r²SCAN predicts that Cr3Ni12Zn(001) surface (P4/mmm) has a surface formation energy of 2.32 J/m2. r²SCAN predicts that the (100) surface of Lu2IrIn (Fm-3m) has a surface formation energy of 1.07 J/m2. r²SCAN gives Ca23MgSn4O32(110) surface (Cmmm) a surface formation energy of 0.79 J/m2. r²SCAN predicts that Li3Mg5PbBi3(0001) surface (R3m) has a surface formation energy of 0.42 J/m2. r²SCAN+rVV10 gives ErTl7(111) surface (Fm-3m) a surface formation energy of 0.56 J/m2. r²SCAN+rVV10 predicts that the (11-20) surface of Zr5CuPb3 (P63/mcm) has a surface formation energy of 1.72 J/m2. r²SCAN gives Ba2Pd3(010) surface (Cmcm) a surface formation energy of 0.33 J/m2. r²SCAN predicts that Mg26HgSe27(100) surface (Fm-3m) has a surface formation energy of 0.39 J/m2.